rigid-ion Morse (force field) run on monoclinic GeO6Si2 in #5, +0.8% uniaxial strain along [100] finished: V/N = 13.8 Å³/atom
r2SCAN meta-GGA run on orthorhombic MgPb in #51, +1.5% biaxial strain in the (001) plane (remark: without LO-TO splitting) finished: top zone-centre optical mode = 166 1/cm
HSE06@PBE run on monoclinic Al4BGaN6 in #8, at 6 GPa finished: calculated Eg = 4.97 eV
GFN1-xTB (tight binding) run on 4H-Ge, +3% biaxial strain in the (0001) plane, other dimensions held finished: calculated Eg = 0.00 eV
PET-OMat-S (machine-learned potential) run on tetragonal CGeSn2 in #115 finished: incompressibility = 66 GPa
GGA-PBEsol run on SnPbSSe in R3m finished: density = 6.986 g/cm3, mean distance to the closest neighbouring atom = 2.925 angstrom, cell parameter a = 4.188 angstrom, lattice constant c = 20.52 angstrom, mean distance d_avg of the 6 nearest atoms from the Pb site = 2.996 angstrom
r2SCAN meta-GGA run on wurtzite AlP in P63mc finished: C13 = 43.98 GPa, C33 = 185.8 GPa, C44 = 41.02 GPa, Poisson's ratio from the Hill-averaged bulk and shear moduli = 0.267, hardness (Vickers, empirical estimate) = 7.537 GPa, longitudinal sound velocity vl (polycrystalline) = 8.194 km s⁻¹; vs observed: AlP (zincblende, F-43m): Knoop hardness = 500 kgf/mm²
SevenNet-l3i5 (machine-learned potential) run on tetragonal AlGe2O6Ta in #123 finished: V/N = 11.8 Å³/atom
GGA-PBEsol run on NiAs-type AuSn, +3% shear strain between [0001] and [11-20] (remark: without LO-TO splitting) finished: top zone-centre optical mode = 162 1/cm
GGA-PBEsol run on tetragonal O6Pb2SbSc in #123, P4/mmm order with 67% unlike pairs finished: V/N = 13.3 Å³/atom
GGA-PBE run on orthorhombic Mn5Sn2Ti in #38, +3% biaxial strain in the (100) plane (remark: doubtful) finished: DOS within ~0.2 eV of EF = 0.854 states/eV per atom, spin polarisation of the electronic states near the Fermi level = -11.92 %, maximum local spin moment = 2.361 μ_B, E_strained − E_unstrained = 17.35 meV atom⁻¹, average in-plane normal stress (+ tensile, − compressive) = 5.927 GPa
GGA-PBEsol run on rhombohedral GaInO3 in #161, -1% biaxial strain in the (10-10) plane (remark: doubtful) finished: reciprocal of the direction-averaged inverse hole effective mass = 1.528 m_0